When the (110) surface of cubic Mn3Ru in Fm-3m, no. 225 is calculated with r2SCAN, the surface energy is 1.9 J/m².
We ran r²SCAN+rVV10 on the (11-1) surface of monoclinic LaGaSe2 in Pm, no. 6 and found that its surface energy is 0.7 J/m².